compound & space group & case & functional & remark & result \\
\hline
Ba3La & Pmm2 & - & LDA & doubtful & mean Fermi velocity 2.085 10⁵ m/s \\
orthorhombic BaZnOSe & Cmcm, orthorhombic & - & r²SCAN & - & calculated smallest direct gap 2.401 eV \\
tetragonal LaTiIr$_2$Ga & I$\bar{4}$m2, tetragonal & - & MS-PBEl & - & formation energy -0.77 eV per atom \\
monoclinic Ba$_4$Se$_3$SI$_4$ & C2, monoclinic & - & PET-OMat-S (machine-learned potential) & - & shear modulus (Hill average) 7.19 GPa; Young's modulus (Hill average) 19.17 GPa; highest zone-centre vibration of the computed cell 368.8 cm⁻¹; energy of mixing from BaSI and BaSeI in the C2/m structure 4.933 meV/atom; Poisson's ratio (Hill average) 0.333; longitudinal speed of sound in a polycrystal 2.526 km/s \\
orthorhombic MnInAl & Pmmm, orthorhombic & - & HSE06 & - & density of states within about 0.4 eV of the Fermi level 0.352 states/eV per atom; largest spin moment on one atom 3.959 μB \\
tetragonal LaCrO4 (lanthanum chromate(V)) & #88 & - & vdW-DF2 & - & density of states within about 0.4 eV of the Fermi level 0.373 states/eV per atom; spin polarisation near the Fermi level 98.73 %; largest spin moment on one atom 0.860 μB \\
Pb2Zn2S3Te & P3m1 & - & MACE-MPA-0 (machine-learned potential) & without LO-TO splitting & highest zone-center phonon frequency 275 cm⁻¹ \\
tetragonal MgLa$_2$Y & P4mm, tetragonal & (001) plane strained biaxially by -0.8% & SOGGA & without LO-TO splitting & highest zone-center phonon frequency 210 cm⁻¹ \\
triclinic PN$_2$Br$_5$ & P1, triclinic & - & BEEF-vdW & - & volume 36.3 Å³ per atom \\
trigonal Al$_3$PSb$_2$ & P3m1, trigonal & [0001] axis strained uniaxially by -1.6% & r²SCAN & - & mean transverse strain 0.352 % \\
monoclinic ZrSeS & Cm, monoclinic & - & rVV10 & - & formation energy -1.50 eV per atom \\
tetragonal PdPtSn$_4$ & P4/mmm, tetragonal & - & r²SCAN & - & resistivity from phonons at 300 K (in the basal plane) 13.06 μΩ cm; resistivity from phonons at 300 K (along c) 11.54 μΩ cm; electron-phonon coupling constant λ 0.370; electrons' mean free path at 300 K 12.12 nm \\